DFT results

Q: What does r2SCAN shifted to the HSE06 gap give for K₂SnF₈ [C2/m]?
A: The n∞ is 1.37, the ion-clamped dielectric constant is 1.89, the n(589 nm) is 1.38, the optical anisotropy Δn in the long-wavelength limit is 0.092, the birefringence at a wavelength of 589 nm is 0.099 and the reciprocal dispersive power is 78.